Simulation summary

[harmonic transition-state theory on RPBE//rev-vdW-DF2] the reaction SiH3CH3* → CH3* + SiH3* on Si-terminated tetragonal MoSi2(112) precovered with 5.6 I per nm², 1.24 nm² cell (remark: the surface itself rearranges; the barrier may be far too high, as the path may not begin at the reactant's lowest pose; the layer rearranges into a higher form than its reference, and a lower one may exist; the search may have missed a lower arrangement of the layer): log10 of the backward rate constant in s⁻¹ (300 °C, per site at unit coverages) = -2.0
[r2SCAN with semicore states] amorphous In-Zn oxide (In:Zn = 1:5), O atom (bonded to 4 Zn at 1.91 to 2.26 Å), defect-free, quenched sample 5 (remark: such values missed their lab check; a learned potential made the glass): quadrupole coupling C_Q of ¹⁷O = -2.06 MHz
[HSE06 on r2SCAN geometries] a-InGaZnO (In:Ga:Zn = 2:1:2), O atom (bonded to 1 In and 3 Zn; 3.85 Å from the defect) at interstitial H (charge -1; as a hydroxyl; nearest metals Zn at 2.5 Å, In at 2.8 Å, In at 3.0 Å, In at 3.1 Å and Zn at 3.2 Å) (remark: such values missed their lab check; a learned potential made the glass; metals trap two of the electrons, and in HSE06 such forms are almost never as stable as charge +1): quadrupole coupling C_Q of ¹⁷O = 3.36 MHz
[r2SCAN on r2SCAN+rVV10 geometries] monoclinic HfO2 (-111) surface after fluorination (18.3 × 10¹⁴ F atoms/cm²), surface Hf atom (bonded to 3 F and 4 O, and to O of the adsorbate; 2.7 Å below the adsorbate-free surface's top heavy atom) beside adsorbed atomic O, coverage = 0.76/nm2 (remark: the surface is metastable, as it has a lower form; a bond of the surface opens): Bader charge of Hf (ground state) = 2.69 e, Bader charge of Hf (with the core hole, counting its charge) = 2.86 e
[r²SCAN] a-InGaZnO (In:Ga:Zn = 1:3:2), Ga atom (with a share of the trapped electrons; neighbours O at 1.86, 1.87 and 1.89 Å; nearest metal In at 2.54 Å; 3.36 Å from the defect) at interstitial H (charge -1; as a hydroxyl; nearest metals Ga at 2.4 Å, Ga at 2.7 Å, Ga at 2.7 Å, In at 2.7 Å and In at 2.8 Å) (remark: such values missed their lab check; a learned potential made the glass; metals trap two of the electrons, and in HSE06 such forms are almost never as stable as charge +1): quadrupole coupling C_Q of ⁷¹Ga = -13.7 MHz, field-gradient asymmetry η = 0.68
[ωB97M-V//ωB97X-D3(BJ)] the gas-phase dissociative ionization e⁻ + Ti(NCO)(NMe2)3 → Ti(NCO)(NMe2)2 + NMe2⁺ (rearranged) + 2 e⁻ (remark: not checked against measurements): thermochemical threshold energy at 0 K = 8.99 eV
[HSE] α-quartz silica (space group P3_221), B_Si–Na_i pair, q = +1, S = 1/2, approximately C1 symmetry (remark: not fully relaxed): net spin on all the B atoms = 0.00 electrons, net spin on all the Na atoms = 0.00 electrons, net spin on all the O atoms = 1.01 electrons, net spin on all the Si atoms = -0.01 electrons
[LAK on r2SCAN geometries] amorphous GaZnO_x (Ga/Zn = 1/2), O atom (bonded to 1 Ga and 3 Zn; 3.63 Å from the defect) at interstitial H (charge -1; as a hydroxyl; nearest metals Ga at 2.4 Å, Zn at 2.5 Å, Zn at 2.5 Å, Zn at 2.7 Å and Zn at 2.7 Å) (remark: such values missed their lab check; a learned potential made the glass; metals trap two of the electrons, and in HSE06 such forms are almost never as stable as charge +1; includes a lasting rearrangement of the glass): quadrupole coupling C_Q of ¹⁷O = 3.17 MHz